Q: What does HISS give for Ir_Ga in wurtzite gallium nitride (net spin 1 μB at charge +1 and 2 μB at charge 0) (remark: the carrier changes its orbital on the way; from an extrapolated curve; such barriers missed their lab check, and real ones can be far lower)?
A: The classical capture barrier from the configuration-coordinate curves (electron capture at charge +1) is 0.61 eV and the classical capture barrier from the configuration-coordinate curves (hole capture at charge 0) is 0.78 eV.

Task: estimate the DD-r2SCAN result for Vac_Hf in baddeleyite-type hafnium oxide (net spin 0 μB at charge -2 and 1 μB at charge -3, in a metastable form at charge -3) (remark: one charge is never the lowest (negative U); a lower electronic state was found; the carrier changes its orbital on the way; one vibration describes it poorly; from an extrapolated curve; such barriers missed their lab check, and real ones can be far lower).
Answer: classical capture barrier from the configuration-coordinate curves (electron capture at charge -2) 0.06 eV

Q: What does HSE06 hybrid DFT give for Pt on Si's site next to interstitial Na in diamond cubic Si (Fd-3m) (net spin 0 μB at charge +1 and 1 μB at charge 0) (remark: the spin is unsure; the carrier changes its orbital on the way; from an extrapolated curve; such barriers missed their lab check, and real ones can be far lower)?
A: The classical capture barrier from the configuration-coordinate curves (electron capture at charge +1) is 0.50 eV.

Q: What does r2SCAN meta-GGA give for C_N in beta-silicon nitride (on the N site with 3 Si neighbours at a mean 1.73 Å, net spin 0 μB at charge +1 and 1 μB at charge 0) (remark: a lower electronic state was found; one vibration describes it poorly; such barriers missed their lab check, and real ones can be far lower)?
A: The classical capture barrier from the configuration-coordinate curves (hole capture at charge 0) is 0.19 eV.

Task: estimate the HSE06 hybrid DFT result for Ag_i in alpha-quartz silica (net spin 1 μB at charge 0 and 0 μB at charge -1, in a metastable form at charge 0) (remark: one charge is never the lowest (negative U); from an extrapolated curve; such barriers missed their lab check, and real ones can be far lower).
Answer: classical capture barrier from the configuration-coordinate curves (hole capture at charge -1) 2.37 eV